Calculated properties

| Compound | Space group | System | Theory | Remark | Electron effective mass m* [m₀] |
|---|---|---|---|---|---|
| PdLi2Br6 | P-31m, no. 162 | - | DFT-LDA | doubtful | 1.92 |
| LiO2Cl | P4_2/ncm, no. 138 | 2D slab, 3 layers | MVS | - | 0.86 |